Within PET-OMat-S (machine-learned potential), YAu₅ intermetallic (P-62m) is found to have an atomic volume of 19.5 Å³ per atom.
Within PET-OMAD-S (machine-learned potential), TiSi₂C₃ (P3m1) is found to have an incompressibility of 189 GPa.